V2NbGa2 in P4/mbm by BLYP -> density of states within about 0.2 eV of the Fermi level 0.543 states/eV per atom